* silicon carbide (SiC) in P6_3mc, wurtzite-type crystal structure: RPBE lattice constant a 3.105 Å, lattice constant c 5.096 Å
* beta-Ga2O3 in C2/m, Be on Ga's site next to Sn on Ga's site, in its lowest form at each charge: HSE06 (remark: not checked against measurements) relaxation volume (charge 0) -1.3 Å³, slope of the formation energy with tensile biaxial strain in the (001) plane (charge 0) 22 meV/%, slope of the formation energy with tensile strain under uniaxial stress along [100] (charge 0) -6 meV/%
* WSi2 in I4/mmm, free-standing 1.14 nm thick (110) film, 5 atomic layers, with 5.6 N atoms/nm² adsorbed in an ordered layer on the top face, 300 K, current along [1-1-1]: RPBE on rescaled r²SCAN geometries (remark: not checked against measurements) ballistic conductance per width 6.50 G₀/nm, ballistic conductance per cross-sectional area 0.439 ×10¹⁵ S/m², ratio to the bulk's ballistic conductance per area 2.76, ratio to the bulk's conductivity (at the same constant relaxation time) 1.15, ratio to the clean film's ballistic conductance (along the same crystal direction) 1.03
* alpha-aluminum oxide, vacancy–C defect pair (Va_{O}–C_{O}), net magnetization 1 μB (q = +3), 0 μB (q = +2): HISS (remark: it has rearranged away from the named sites; one charge is never the lowest (negative U); such barriers missed their lab check, and real ones can be far lower) classical capture barrier from the configuration-coordinate curves (hole capture at charge +2) 0.27 eV, Marcus capture barrier (hole capture at charge +2) 0.21 eV